Computed values

PbTi2SnO6 (Amm2), -1.5% uniaxial strain along [100], other dimensions held by PBEsol => ΔE vs. the undeformed cell 2.256 meV/atom, applied uniaxial stress (σ > 0 for tension) -3.295 GPa
Al2STe2 (Imm2, No. 44) by r2SCAN => incompressibility 26 GPa
Ca2IrO4 (I4/mmm, No. 139) by HSE06 (remark: doubtful: the cell isn't fully relaxed) => computed energy gap 0.00 eV
La4NiO8 (Cmmm, No. 65) by r2SCAN => computed minimum direct band gap 0.956 eV
C2GaNb4 (R-3m, No. 166), uniaxial [11-20] strain of -2% by PBEsol => volume per atom 13.9 A^3/atom
TiTe2 (titanium ditelluride) (C2/m, No. 12) by PBEsol+DMFT => long-time d-shell moment in the paramagnet (maximum over sites) 0.125 Bohr magnetons, largest unscreened (instantaneous) d-shell local moment 1.554 Bohr magnetons, quasi-particle mass in units of the bare band mass 1.158
Mo4W3 (Fmm2, No. 42), at p = 6 GPa by MACE-MPA-0 (machine-learned potential) => volume per atom 15.6 A^3/atom
CuO (copper(II) oxide) (P42/mmc, No. 131), shear strain of +1.5% between the [001] and [100] directions by r2SCAN => avg. NN distance rNN 1.935 Å, shortest O nearest-neighbour distance 1.935 Å, longest O–neighbour distance in the first coordination sphere 1.938 Å
CdO10V4 (Amm2, No. 38), uniaxial [001] strain of +0.75% by r2SCAN => lattice parameter a 11.29 Å, lattice parameter b 3.603 Å, lattice constant c 10.91 Å, ρ_calc 3.563 g cm⁻³, avg. NN distance rNN 1.758 Å, shortest Cd nearest-neighbour distance 2.206 Å
InKSe2 (R-3m, No. 166) by mBEEF => electron band mass 0.19 m_0
CrFe (Pmma, No. 51) by PBEsol (remark: without LO-TO splitting) => highest optical phonon frequency at Γ 288 cm^-1
Au7PtZr (Imm2, No. 44) by r2SCAN => formation energy -0.22 eV atom⁻¹
Fe3Ta2Zr (P4/mmm, No. 123), magnetic moments reversed on every other (100) plane by BEEF-vdW => near-Fermi-level density of states (DOS, window half-width ≈ 0.4 eV) 0.848 states/eV per atom, maximum atom-resolved spin moment 1.118 Bohr magnetons, energy relative to the ferromagnetically initialized state 8.28 meV per Fe atom
IrRu7 (Fm-3m, No. 225) by GFN1-xTB (tight binding) => volume per atom 14.1 A^3/atom
Pd3Sb4Sr2 (P-4m2, No. 115) by PBEsol => formation energy -0.73 eV atom⁻¹
pyrochlore yttrium zirconate, uniaxial [001] strain of +3.6% by r2SCAN => computed energy gap 3.31 eV
Mg2SiO4 (magnesium orthosilicate) (C2/m, No. 12) by r2SCAN => computed minimum direct band gap 5.243 eV; vs measured: Mg2SiO4 (forsterite, Pnma): band gap = 7.8 eV
Co3CuN (Pm-3m, No. 221) by PET-OMat-S (machine-learned potential) => polycrystalline longitudinal sound velocity 6.024 km/s, transverse sound velocity vt of the polycrystalline aggregate 3.232 km/s, Debye temperature from elastic wave velocities 493.3 K
Al2BN4Y (P2/m, No. 10) by r2SCAN => volume per atom 9.7 A^3/atom
Mo3S6Te2Ti (P3m1, No. 156) by r2SCAN+D3(BJ) => lattice parameter a 3.297 Å, lattice constant c 25.18 Å, ρ_calc 5.487 g cm⁻³, avg. NN distance rNN 2.466 Å, shortest Te nearest-neighbour distance 2.702 Å, longest Te–neighbour distance in the first coordination sphere 2.707 Å
MgVPO6 (Cm) by r2SCAN => formation energy -2.55 eV atom⁻¹
Ru2Nb2C3 (C2/m), +2% biaxial strain in the (010) plane, other dimensions held by PET-OMat-S (machine-learned potential) => ΔE vs. the undeformed cell 11.28 meV/atom, half-trace of the in-plane stress tensor (compression negative) 7.131 GPa
AlLi2Pt (F-43m, No. 216) by PBEsol => near-Fermi-level density of states (DOS, window half-width ≈ 0.2 eV) 0.338 states/eV per atom, mean carrier speed at the Fermi energy 8.659 10⁵ m/s, Hill shear modulus 41.08 GPa, Young's modulus (Voigt–Reuss–Hill average) 107.2 GPa, second-order elastic constant C11 118.5 GPa, second-order elastic constant C12 78.42 GPa
Ag2Sn (Cmcm), on the lattice of Ag2Al by PBEsol => Debye temperature from elastic wave velocities 267.4 K